YPt₂NiGa₄ (R3̄m) was studied in SevenNet-l3i5 (machine-learned potential), where its volume equals 16 Å³/atom.
Li₅AgCu (Imm2) was studied in HSE06 (remark: doubtful: it relaxed to a cell whose proportions differ from the given one's by over 8%), where its calculated band gap equals 0.0 eV.